PW6B95-D3(BJ)//ωB97X-D3(BJ) gives gaseous Mo(CH3O)CpCl2 a spin-state splitting (singlet minus triplet) of 13.4 kJ/mol.
PBE0-D3(BJ)//ωB97X-D3(BJ) predicts that the homogeneous gas-phase protolytic reaction between Sn(CH3)4 and N2H4 producing Sn(NH2NH)(CH3)3 and CH4 (remark: the same calculation in ωB97M-V missed its lab check on activation energies) has an activation enthalpy ΔH‡ at 298 K for the singlet pathway from isolated reactants of 156.0 kJ/mol.
HSE06 ΔSCF on r2SCAN+rVV10 geometries predicts that a surface Si atom (bonded to 3 N, and to O of the adsorbate; 0.3 Å below the adsorbate-free surface's top heavy atom) beside reacted HCOOH (split into OH (on Si) and CHO (on N and Si)) on bare β-Si3N4(0001) (coverage 0.67 per nm²) (remark: its lab check passed, but had no case like this; the surface is metastable, as it has a lower form; other products may be lower) has an EB(Si 2p3/2) (adsorbate-free surface E_vac = 0, calibrated to one experimental line) of 107.11 eV and a binding energy offset of the silicon 2p3/2 photoemission peak from the substrate's own peak of 0.30 eV.
r²SCAN predicts that an In atom (with a share of the trapped electrons; neighbours O at 2.15, 2.20, 2.33 and 2.34 Å; nearest metal Ga at 2.62 Å; 2.82 Å from the defect) at interstitial H (charge -1; as a hydroxyl; nearest metals Ga at 2.3 Å, Ga at 2.7 Å, Ga at 2.7 Å, Ga at 2.7 Å and In at 2.8 Å) in amorphous InGaO_x (In/Ga = 1/5) (remark: such values missed their lab check, which had only other elements; a learned potential made the glass; metals trap two of the electrons, and in HSE06 such forms are almost never as stable as charge +1; includes a lasting rearrangement of the glass) has a quadrupole coupling constant C_Q of ¹¹⁵In of -477 MHz and a quadrupolar asymmetry parameter ηQ of 0.20.
LAK on r2SCAN geometries gives an In atom (bonded to 5 O; 3.67 Å from the defect) at an O vacancy (charge 0; the missing O was bonded to 3 In and 1 Zn; nearest metals In at 1.9 Å, Zn at 1.9 Å, In at 2.1 Å, In at 3.2 Å and Zn at 3.5 Å) in a-InGaZnO (In:Ga:Zn = 3:2:1) (remark: such values missed their lab check, which had only other elements; a learned potential made the glass; it may ionize in a larger cell) a quadrupole coupling constant C_Q of ¹¹⁵In of -106 MHz.
PBEsol on r2SCAN geometries predicts that a rhenium-on-ruthenium substitution in cubic RuAl (space group #221) (rich limits set by the pure elements or spontaneous vacancies, ignoring other compounds) (remark: not checked against measurements) has a defect formation energy of dissolved Re, Ru-rich chemical potentials, bulk Re reference of 1.24 eV and a defect formation energy of dissolved Re, Al-rich chemical potentials, bulk Re reference of -0.02 eV.
HSE gives N on O's site near the interface of Al2O3 on Al0.25Ga0.75N(0001) (4.5 Å into the amorphous Al2O3 from interface 2, the N face, (000-1), of Al0.25Ga0.75N against Al2O3, at a site bonded to 3 Al) (remark: one site in one model; this method missed its lab check) a (0/-1) charge transition level above the VBM of amorphous Al2O3 of 2.55 eV and an energy from the 0/-1 transition level up to the amorphous Al2O3 CBM of 2.88 eV.
r2SCAN+rVV10 gives wurtzite Zn0.67Mg0.33O with Se on 2.08% of the anion sites (stress-free, one quasi-random Zn32Mg16O47Se cell, uniform polarization reversal through the layered hexagonal structure) (remark: not checked against measurements) a ferroelectric switching barrier of 65.9 meV per formula unit, an energy of the polarization-reversed state with respect to the starting state, for a fixed dopant arrangement of 7.4 meV per formula unit and a c-axis spontaneous polarization, half the polarization change on switching of 80.5 μC cm⁻².
ωB97M-V//ωB97X-D3(BJ) gives the gas-phase dissociation AsH2(NiPr2)⁻ → AsH(NiPr2) + H⁻ (remark: not checked against measurements; the ion is at best metastable) a dissociation energy D_0 of 1.36 eV.
GGA-PBEsol gives migration of Ti atoms through the bulk ruthenium lattice (remark: the same calculation in r2SCAN missed its lab check) an activation energy for diffusion (including any defect formation energy) of 5.33 eV.
r²SCAN gives an O atom (bonded to 4 In at 2.06 to 2.58 Å) in a-InGaZnO (In:Ga:Zn = 10:1:1) (defect-free, quenched sample 5) (remark: such values missed their lab check; a learned potential made the glass) an oxygen-17 quadrupolar coupling C_Q of -1.32 MHz and a quadrupolar asymmetry parameter ηQ of 0.34.
GGA-PBEsol predicts that InAs (space group F-43m) (in shear on (001) along [110], other stresses relaxed) has a true shear stress at a shear strain of 21% of 6.09 GPa, a true shear stress at a shear strain of 24.5% of 6.62 GPa, a true shear stress at a shear strain of 28% of 6.89 GPa, a true shear stress at a shear strain of 31.5% of 6.83 GPa and a true shear stress at a shear strain of 35% of 5.71 GPa.
RPBE on r2SCAN+rVV10 geometries gives a lone indium (In) atom on free-standing pristine monolayer h-BN, lattice stretched 6% in both in-plane directions (remark: not checked against measurements) a through-plane migration barrier across the sheet from the landing site of 6.99 eV.
harmonic transition-state theory on r2SCAN+rVV10//rev-vdW-DF2 gives the reaction H2* + Cl* → HCl* + H* on Al-terminated Al3Ti(110) precovered with 11.4 Cl per nm² (1.4 nm² cell) (remark: the same calculation in rev-vdW-DF2 missed its lab check on clean surfaces' barriers; the surface itself rearranges; an adsorbed state may be short-lived; the layer rearranges into a lower form than its reference; the layer has a lower arrangement that the search missed; the barrier may be far too high, as the path may not begin at the reactant's lowest pose; the layer rearranges into a higher form than its reference, and a lower one may exist; may include a further rebuilding of the surface; a lower path, on which other bonds change too, may exist; a lower path may have been missed) a base-10 logarithm of the per-site forward rate constant in s⁻¹ at 200 °C and unit coverages of -16.6, a base-10 logarithm of the per-site forward rate constant in s⁻¹ at 300 °C and unit coverages of -12.1 and a base-10 logarithm of the per-site forward rate constant in s⁻¹ at 400 °C and unit coverages of -9.0.
harmonic transition-state theory on rev-vdW-DF2 predicts that the reaction Cu(P(CH3)3)(acac)* → Cu(acac)* + P(CH3)3* on Al-terminated θ-CuAl2(001) precovered with 1.6 acac per nm² (1.83 nm² cell, acac: acetylacetonate) (remark: this method missed its lab check on clean surfaces' barriers; the surface itself rearranges; an adsorbed state may be short-lived; it may split as it lands; the saddle has no imaginary mode on a rigid slab; may be too fast, as any rise to the separated fragments isn't counted) has a 200 °C forward rate constant, log10(k/s⁻¹) of 4.7, a 300 °C forward rate constant, log10(k/s⁻¹) of 6.1 and a 400 °C forward rate constant, log10(k/s⁻¹) of 7.0.
rev-vdW-DF2 predicts that the P adatom on the mixed Al/Ni-terminated NiAl(110) surface (1.4 P atoms/nm², most stable site) has a height of P relative to the top atomic plane of the clean surface of 1.38 Å, a distance from the phosphorus atom to its nearest nickel neighbor of 2.23 Å, a distance from the phosphorus atom to its nearest aluminum neighbor of 2.47 Å and a q_Bader(P) of -0.95 e.